Calculated properties

Formula  Space group  System  Functional  Remark  Result
gaseous PdF4⁺  -  doublet, in loosely held pieces, cation of: palladium tetrafluoride  PBE0-D3(BJ)//ωB97X-D3(BJ)  a ground state's spin is unsure  electronic energy difference E(quartet) − E(doublet) -0.47 eV
alpha-quartz SiO2  P3_221  Pd atom occupying a Si lattice site (Pd_Si)  G0W0@r2SCAN + r2SCAN relaxation energies  not converged with the cell's size; less sure for a partly filled d or f shell; a charge may not be stable; the carriers may be the host's own; the host's gap may be too narrow; a doubtful quasiparticle; not checked against measurements  E(+/2+) - E_VBM 0.52 eV